Simulation summary

Formula & Space group & System & Functional & Result & experiment \\
\hline
As3PS6 & P1 & - & r2SCAN, of the electrons alone & linear birefringence 0.660; n 2.507 & - \\
Ge$_{2}$S$_{3}$ & C2/c & - & r2SCAN+rVV10 & formation energy from the elements -0.25 eV per atom & - \\
Cs$_{2}$As$_{3}$ & Fmmm & - & r2SCAN+rVV10 & crystal density 4.19 g/cm³; formation energy with respect to competing phases -33 meV per atom; crystal binding energy relative to isolated atoms 2.74 eV per atom & - \\
anatase (titania) & - & - & r2SCAN, averaged at 300 K & average hole effective mass 1.74 m_0 & hole mass 0.8 m_e (anatase) \\
bismuth monotelluride (BiTe) & Fm-3m & - & r²SCAN & crystal density 8.26 g/cm³; formation energy with respect to competing phases 174 meV per atom; crystal binding energy relative to isolated atoms 2.33 eV per atom; DOS(E$_{F}$) 0.72 per eV per atom & BiTe (tsumoite, P-3m1): density 8.23 g/cm³ \\
Rb3KPd2O4 & Pmm2 & - & r²SCAN & calculated electronic band gap 1.48 eV & - \\
MoVLiO$_{6}$ & R3 & - & r²SCAN & magnetization M 0.00 μB/atom & - \\
eta-MgZn2 & P63/mmc & - & r²SCAN & energy width of the hyperbolic regime 0.00 eV; chroma C* 1; lightness in CIE L*a*b* colour space 91; redness (a*) 0.00; b* value -1; minimum ħω_p over polarizations 5.34 eV & - \\
TaAgS$_{2}$ & P6$_{3}$/mmc & - & r2SCAN+rVV10 & mean atomic volume 18.6 Å³/atom & - \\
Os$_{4}$ReW$_{2}$SiB$_{2}$ & P4/mbm & - & r²SCAN & crystal density 18.14 g/cm³; formation energy with respect to competing phases 17 meV per atom; crystal binding energy relative to isolated atoms 7.55 eV per atom; DOS(E$_{F}$) 0.30 per eV per atom & - \\
MoBTe$_{3}$ & P-3m1 & - & HSE06 & calculated electronic band gap 1.32 eV & - \\
anhydrous lithium hydroxide (LiOH) & P4/nmm & - & HSE06 & calculated minimum direct band gap 5.93 eV & - \\
GaSeCl & Pca2$_{1}$ & - & r²SCAN & conduction-band effective mass 0.44 m_0 & - \\
Al$_{3}$MoSc$_{3}$Ge$_{2}$ & P-62m & - & PBEsol & calculated electronic band gap 0.00 eV & - \\
HfTiZn & I4mm & - & r²SCAN & mean atomic volume 17.8 Å³/atom & - \\
SnBa$_{3}$Se$_{4}$I$_{2}$ & Cmc2$_{1}$ & temperature: 300 & Boltzmann equation in PET-MAD, on a structure that the potential relaxed and DFT didn't & relative coherence contribution to the lattice thermal conductivity at room temperature (BTE, machine-learned potential) 28 %; 4-phonon scattering normalised by total scattering for heat-transporting modes at room temperature (phonon Boltzmann equation, MLFF) 8 %; MFP below which phonons contribute 50% of κ$_{lat}$ at room temperature (ML potential, BTE) 14.3 nm & - \\